Formula; System; Method; Effective CN of N; Average bond length of N [Å]
GaN (wurtzite), Ca content 16.7% and Si content 16.7% of cation sites; σ = 0, single SQS configuration, Ga32Ca8Si8N48; r²SCAN+rVV10; 3.3; 1.905